Computed values

| compound | symmetry | case | method | remark | result |
|---|---|---|---|---|---|
| Li2AgBi | Pm-3m | - | vdW-DF-C09 | doubtful: it includes the strain energy of another functional's geometry | energy relative to the ordered Fm-3m structure 68.23 meV/atom |
| Mn2Au3Ni3 | P-4m2 | - | r²SCAN | doubtful: it includes the strain energy of another functional's geometry | E_form -0.18 eV per atom |
| MoNbN2 | P-6m2 | - | PBE | - | volume 10.4 A^3/atom |
| La3FeAl2O9 | P4/mmm | -2% biaxial strain in the (110) plane | PBEsol | - | lattice parameter a 3.760 Å; cell parameter along the c axis 11.16 Å; ρ_calc 7.061 g/cm^3; average distance from each atom to its closest neighbor 2.015 Å; smallest first-neighbour distance of aluminum 1.842 Å; maximum distance from Al to its first-shell neighbors 1.880 Å |
| InVS2Se2 | Cm | +0.75% uniaxial strain along [001] | LDA | - | near-Fermi-level density of states (DOS, window half-width ≈ 0.2 eV) 0.323 states/eV per atom; spin polarisation in the vicinity of the Fermi level 55.32 %; maximum site-projected spin moment 2.018 μB |
| K2Li8TaNbO10 | P1 | +1.6% biaxial strain in the (010) plane, other dimensions held | optB88-vdW | - | computed Eg^dir 4.178 eV |
| InAlPSb | R3m | at 3 GPa | MACE-MPA-0 (machine-learned potential) | - | elastic constant C44 22.18 GPa; Poisson's ratio (Hill) 0.345; longitudinal acoustic velocity (polycrystalline average) 4.879 km/s; speed of sound (shear waves, polycrystal) 2.372 km/s; elastic Debye temperature θD 265.7 K |
| MoWN2 | P-6m2 | +1% biaxial strain in the (0001) plane | PBEsol | - | near-Fermi-level density of states (DOS, window half-width ≈ 0.2 eV) 0.527 states/eV per atom; ΔE vs. the undeformed cell 4.197 meV/atom; average in-plane normal stress (+ tensile, − compressive) 6.786 GPa |
| Li2TaNbO6 | R3 | +1.2% shear strain between [0001] and [1-100] | PBE | - | computed band gap Eg 4.10 eV |
| Ta2TiC3 | I4/mmm | - | AM05 | doubtful: it includes the strain energy of another functional's geometry | E_form -0.83 eV per atom |
| zinc silicon nitride (ZnSiN2) | R3m | -3% biaxial strain in the (10-10) plane | HSE06 | - | computed Eg^dir 1.884 eV |
| RhAuCu2Zn4 | Pmmm | - | SevenNet-l3i5 (machine-learned potential) | - | volume 14.2 A^3/atom |